When CO2 on CsCl-structured RuSi(110), mixed Ru/Si termination is calculated with detailed balance with unit sticking on rev-vdW-DF2 (remark: this method missed its lab check on binding energies), the log10 of the rate constant for desorption in s⁻¹ at 200 °C is 12.4, the log10 of the rate constant for desorption in s⁻¹ at 300 °C is 12.5 and the log10 of the rate constant for desorption in s⁻¹ at 400 °C is 12.6.